{"formula": "O-substituted Al₃Sc(111) (one Al replaced in the terminating Al/Sc plane)", "case": "oxygen relaxes away from the ideal site", "xc": "RPBE on rescaled rev-vdW-DF2 geometries", "remark": "the same calculation in rev-vdW-DF2 missed its lab check on pure metals; metastable, as a structure with a displaced host atom lies lower", "incorporation energy of O in place of Al (vs. gaseous H₂O less H₂ for O, crystalline Al for the removed atom) [eV]": -0.11, "segregation energy E_seg with respect to the same type of site at a depth of 4.9 Å (negative if this site is favoured) [eV]": -0.91}
{"formula": "methylated amorphous SiO₂ with 2.8 Si-CH₃/nm² and 1.4 OH/nm² (model of SiOCH)", "case": "inhibitor layer of 1,3-diisopropylimidazol-2-ylidene (bound by IiPr + H* → C9H17N2*), surface cell area 1.45 nm²", "xc": "optB88-vdW//r2SCAN+rVV10", "remark": "r2SCAN+rVV10 missed its lab check on layers' densities and losses; one more molecule would fit; one patch of a glass that a learned potential made; the slab may have a lower form", "θ_sat, until sites run out or further molecules gain over 0.5 eV less than the first [molecules per nm²]": 0.7}
{"formula": "InN", "case": "titanium interstitial", "xc": "DD-RSH-CAM + a hydrogenic model with r2SCAN's band mass", "remark": "an unsure finite-size correction; a lower state may be missing; less sure for a partly filled d or f shell; this method missed its lab check", "transition level (4+/3+) above E_v [eV]": 0.60, "transition level (4+/3+) below E_c [eV]": 0.09, "triple donor level (3+/2+) above E_v [eV]": 0.63, "triple donor level (3+/2+) below E_c [eV]": 0.05, "double donor level (2+/+) above E_v [eV]": 0.66, "double donor level (2+/+) below E_c [eV]": 0.02}
{"formula": "CH adsorbed on Mo(110) precovered with 6.2 O per nm²", "case": "1.12 nm² cell", "xc": "RPBE//rev-vdW-DF2", "remark": "the same calculation in rev-vdW-DF2 missed its lab check on clean surfaces", "energy of formation from CH₄(g) and H₂(g) [eV]": 0.96, "adsorption energy relative to that on the clean surface (positive = destabilized) [eV]": 0.43}
{"formula": "amorphous Ga₂O₃", "case": "Ga atom (neighbours O at 1.86, 1.96, 1.97, 2.03, 2.13 and 2.22 Å; nearest metal Ga at 2.93 Å; 3.04 Å from the defect) at interstitial H (charge 0; as H on metal; nearest metals Ga at 1.8 Å, Ga at 2.3 Å, Ga at 2.7 Å, Ga at 3.0 Å and Ga at 3.0 Å)", "xc": "LAK on r2SCAN geometries", "remark": "a learned potential made the glass; this form is never the stable one in HSE06", "s-orbital spin population in the atom's PAW sphere [electrons]": -0.001, "n_p↑ − n_p↓ within the atomic PAW sphere [electrons]": -0.002, "local d spin magnetization in the PAW sphere [electrons]": -0.001}
{"formula": "SiOₓ glass (x = 1.5, simulated as Si₄₄O₆₆)", "case": "reaction Si-O + H2O → Si-OH + H-O of one molecule with one Si-O bond, at one typical 1.6 Å bond of the attacked SiO4 unit, leaving O shared by 2 Si with a bond angle of 156°, molecule adjacent prior to reaction", "xc": "r2SCAN+rVV10", "remark": "the glass is a bond-switching model", "Bader effective charge of the Si being attacked [e]": 3.28, "partial charge (Bader) on the leaving O [e]": -1.63, "net atomic charge of the molecule's O from Bader analysis [e]": -1.35, "Bader charge on the transferred H atom [e]": 0.67}
{"formula": "rhombohedral NbLiO₃", "sg": "R3c, rhombohedral", "case": "LiNbO₃ structure, under uniaxial tensile stress along [101̄1]", "xc": "r2SCAN", "effective elastic modulus of the slowest sound wave at tensile strain ε = 8.1% [GPa]": 11.5, "effective elastic modulus of the slowest sound wave at tensile strain ε = 8.8% [GPa]": 7.0}
{"formula": "freestanding HfO₂ membrane with (101) faces and 6 cation layers, derived from the tetragonal P42/nmc polymorph", "case": "indexed on a 3.6 × 3.6 × 5.2 Å cell, bare, doped with 1 Zr for Hf per 45 Å² cell, dopants in the second cation layer", "xc": "one-shot HSE06 on r2SCAN+rVV10 orbitals and geometries", "remark": "the same calculation in r2SCAN+rVV10 missed its lab check; the doped film is only metastable; the doped film is only metastable with the dopants in the middle", "segregation energy from the film's middle (negative if favorable) [eV per Zr]": 0.006}
{"formula": "bare Ru(0001) surface", "case": "reaction [C5H5N]* + Ru(PhEt)(Et-chd) → [C5H5N]Ru(PhEt)* + Et-chd (Ru(PhEt)(Et-chd) = (1-ethyl-1,4-cyclohexadiene)(ethylbenzene)ruthenium) at a full inhibitor layer of pyridine (bound by pyridine → pyridine*; 2.5 per nm²), less one molecule per cell,, surface cell area 1.57 nm²", "xc": "r2SCAN+rVV10", "remark": "not checked against measurements; from a constrained structure, not a true saddle", "apparent barrier (transition state vs. separated reactants) [eV]": 0.73, "ΔE‡ (from the adsorbed state) [eV]": 2.42}
{"formula": "gaseous GeF(OH)", "case": "name: fluoro(hydroxo)germanium", "xc": "binary-encounter-Bethe (BEB) theory on Hartree-Fock orbitals with an ωB97M-V threshold", "remark": "not checked against measurements", "peak value of the total electron ionisation cross-section Q_ion [Å²]": 5.51, "electron energy at the ionization cross section maximum [eV]": 90}
{"formula": "[Au(OH)₂(H₂O)₂]+ in aqueous media", "case": "singlet, square-planar structure", "xc": "ωB97M-V/SMD//B3LYP-D4 with no outer waters", "orbital energy of the HOMO [eV]": -10.987, "ε_LUMO (orbital may be diffuse) [eV]": -1.217, "Gibbs energy of solvation in a continuum solvent [kJ mol⁻¹]": -364.2, "molecular dipole moment referenced to the center of mass [D]": 8.45}
{"formula": "In-Ga-Zn oxide (amorphous, 4:1:1 metal atomic ratio)", "case": "O atom (bonded to 3 In and 1 Ga; 2.48 Å from the defect) at an O vacancy (charge 0; the missing O was bonded to 2 In and 2 Ga; nearest metals Ga at 1.5 Å, Ga at 1.7 Å, In at 2.3 Å, In at 2.4 Å and Ga at 3.4 Å)", "xc": "HSE06 on r2SCAN geometries", "remark": "such values missed their lab check; a learned potential made the glass; the structure isn't a minimum in HSE06", "¹⁷O QCC (C_Q) [MHz]": 3.13}
{"formula": "the reaction 3 Ir(CH2CHCH2)(CO)3(g) + SiH2Cl2(g) → Ir3Si(s) + 3/2 CH3CHCH2(g) + 3/2 CH2CCH2(g) + 9 CO(g) + 2 HCl(g)", "xc": "r2SCAN+rVV10//rev-vdW-DF2", "remark": "this method missed its lab check, putting depositions too far uphill", "E_elec(products) − E_elec(reactants) [eV]": 7.41, "Gibbs free energy of reaction at 200 °C and 1 bar partial pressure of each gas [eV]": 0.00, "Gibbs free energy of reaction at 300 °C and 1 bar partial pressure of each gas [eV]": -1.41, "Gibbs free energy of reaction at 400 °C and 1 bar partial pressure of each gas [eV]": -2.79}
{"formula": "low-density a-InGaZnO₄ (ρ = 5.24 g/cm³)", "case": "O atom (bonded to 2 In and 1 Zn; 3.13 Å from the defect) at an O vacancy holding one H (charge -1; as H on metal; the missing O was bonded to 2 In and 1 Zn; nearest metals In at 1.6 Å, In at 1.8 Å, Zn at 2.2 Å, Zn at 2.6 Å and In at 3.4 Å)", "xc": "LAK on r2SCAN geometries", "remark": "such values missed their lab check; a learned potential made the glass; metals trap two of the electrons, and in HSE06 such forms are almost never as stable as charge +1", "¹⁷O QCC (C_Q) [MHz]": 5.14}
{"formula": "the reaction Ir(EtCp)(cod)(g) + 2 chd(g) → Ir(s) + cyclo[C(CHCH3)CHCHCHCH](g) + 10/3 C6H6(g) + 9/2 H2(g)", "case": "chd: 1,3-cyclohexadiene, cod: 1,5-cyclooctadiene", "xc": "RPBE//rev-vdW-DF2", "remark": "this method missed its lab check, putting depositions too far uphill", "E_elec(products) − E_elec(reactants) [eV]": 0.16, "Gibbs free energy of reaction at 200 °C and 1 bar partial pressure of each gas [eV]": -4.67, "Gibbs free energy of reaction at 300 °C and 1 bar partial pressure of each gas [eV]": -5.47, "Gibbs free energy of reaction at 400 °C and 1 bar partial pressure of each gas [eV]": -6.28}
{"formula": "4H-SiC", "case": "vacancy on the carbon sublattice neighboring oxygen substituting for carbon, ground-state structure at each charge state q", "xc": "DD-r2SCAN", "remark": "not checked against measurements", "lowest principal value of the elastic dipole tensor for q = +2, E_F = E_VBM (positive = expansive) [eV]": -16.6, "intermediate principal component of the defect elastic dipole in charge state +2, Fermi energy at the valence-band maximum, positive for a defect that expands the host [eV]": -7.1, "largest principal value of the elastic dipole tensor in charge state +2 with the Fermi level at the VBM (positive for lattice expansion) [eV]": 16.2}